Computed values

Al2NbTi3 (P4/mmm); revTPSS; density of electronic states g(E) within roughly 0.2 eV on either side of the Fermi level: 0.836 states/eV per atom
As4Ca2Ir3 (P4mm), uniaxially strained by -0.75% along [001]; TM (remark: doubtful); density of electronic states g(E) within roughly 0.2 eV on either side of the Fermi level: 0.398 states/eV per atom
AuIn2Sb (Amm2); OFR2; density of electronic states g(E) within roughly 0.2 eV on either side of the Fermi level: 0.361 states/eV per atom; Fermi velocity averaged over the Fermi surface: 8.344 10⁵ m/s
Ag3NiPt3Sn (Amm2); r2SCAN; density of electronic states g(E) within roughly 0.2 eV on either side of the Fermi level: 0.511 states/eV per atom
GaSTeTl (P3m1), biaxial ε_∥ = +3%, (0001) plane; r²SCAN+D4; density of electronic states g(E) within roughly 0.2 eV on either side of the Fermi level: 0.061 states/eV per atom
WC-type ruthenium monoboride, 3 GPa; PBEsol; density of electronic states g(E) within roughly 0.2 eV on either side of the Fermi level: 0.265 states/eV per atom; Fermi velocity averaged over the Fermi surface: 6.803 10⁵ m/s
OsPt3Si4Y2 (P-4m2), +2.4% biaxial strain in (001), no Poisson relaxation; HISS+SOC; density of electronic states g(E) within roughly 0.2 eV on either side of the Fermi level: 0.230 states/eV per atom
Ga3Ge2NiSc3 (P-62m); HSE12s; density of electronic states g(E) within roughly 0.2 eV on either side of the Fermi level: 0.398 states/eV per atom
AgAu3Sb (C2/c); PBEsol; density of electronic states g(E) within roughly 0.2 eV on either side of the Fermi level: 0.366 states/eV per atom; polycrystalline shear modulus in the Voigt-Reuss-Hill approximation: 15.42 GPa; Young's modulus (Voigt–Reuss–Hill average): 44.49 GPa; Voigt-Reuss-Hill Poisson ratio ν_VRH: 0.442; speed of sound (longitudinal, polycrystalline): 3.171 km/s; shear sound speed (polycrystalline): 1.019 km/s
Hf3In3Zr2 (Immm); HSE03; density of electronic states g(E) within roughly 0.2 eV on either side of the Fermi level: 0.612 states/eV per atom
Mn4Ni3Pd2Pt (P4mm); r2SCAN; density of electronic states g(E) within roughly 0.2 eV on either side of the Fermi level: 0.454 states/eV per atom; spin polarisation in the vicinity of the Fermi level: -31.48 %; polycrystalline shear modulus in the Voigt-Reuss-Hill approximation: 66.04 GPa; Young's modulus (Voigt–Reuss–Hill average): 174.3 GPa; C11: 231.1 GPa; C12: 97.91 GPa
Al3NiPd2Zr3 (P-62m), uniaxially strained by -1% along [11-20]; TASK; density of electronic states g(E) within roughly 0.2 eV on either side of the Fermi level: 0.369 states/eV per atom
Co6GeNi (P-6m2), biaxial ε_∥ = -1.5%, (0001) plane; PBEsol+SOC; density of electronic states g(E) within roughly 0.2 eV on either side of the Fermi level: 1.208 states/eV per atom; largest single-site spin moment (m_max): 1.439 Bohr magnetons; maximum absolute site-resolved orbital moment m_orb: 0.069 Bohr magnetons
Hf2Nb3Te4 (Cm), shear strain of +2.4% between the [001] and [010] directions; r2SCAN; density of electronic states g(E) within roughly 0.2 eV on either side of the Fermi level: 0.392 states/eV per atom; E_strained − E_unstrained: 2.239 meV atom⁻¹; shear stress component: 1.291 GPa
BaBiHg (P6_3/mmc); PBEsol; density of electronic states g(E) within roughly 0.2 eV on either side of the Fermi level: 0.484 states/eV per atom; polycrystalline shear modulus in the Voigt-Reuss-Hill approximation: 10.44 GPa; Young's modulus (Voigt–Reuss–Hill average): 28.21 GPa; C11: 60.23 GPa; C12: 51.30 GPa; C13: 17.55 GPa
Sc4Sb2PS (P4/mmm); optB88-vdW; density of electronic states g(E) within roughly 0.2 eV on either side of the Fermi level: 0.295 states/eV per atom
CoW5 (Cmmm); LDA; density of electronic states g(E) within roughly 0.2 eV on either side of the Fermi level: 0.931 states/eV per atom; spin polarisation in the vicinity of the Fermi level: -33.21 %; largest single-site spin moment (m_max): 1.167 Bohr magnetons
Cr6InSi (Pm-3); LDA; density of electronic states g(E) within roughly 0.2 eV on either side of the Fermi level: 0.635 states/eV per atom
Fe2Pt7 (P-31m); OFR2; density of electronic states g(E) within roughly 0.2 eV on either side of the Fermi level: 0.833 states/eV per atom; spin polarisation in the vicinity of the Fermi level: -23.47 %; largest single-site spin moment (m_max): 3.190 Bohr magnetons
Ge2HfTaW2 (P4mm); LAK; density of electronic states g(E) within roughly 0.2 eV on either side of the Fermi level: 0.665 states/eV per atom
NbO4Pb2 (I4/mmm); HSE06; density of electronic states g(E) within roughly 0.2 eV on either side of the Fermi level: 0.360 states/eV per atom
FeCo4Pd (P3m1); PBEsol; density of electronic states g(E) within roughly 0.2 eV on either side of the Fermi level: 0.924 states/eV per atom; spin polarisation in the vicinity of the Fermi level: -61.63 %; largest single-site spin moment (m_max): 2.578 Bohr magnetons
Co2RuSi2 (R3m); r2SCAN; density of electronic states g(E) within roughly 0.2 eV on either side of the Fermi level: 0.414 states/eV per atom; spin polarisation in the vicinity of the Fermi level: -22.30 %; largest single-site spin moment (m_max): 0.932 Bohr magnetons
zirconium monogermanide (ZrGe) (Pnma); HSE06; density of electronic states g(E) within roughly 0.2 eV on either side of the Fermi level: 0.171 states/eV per atom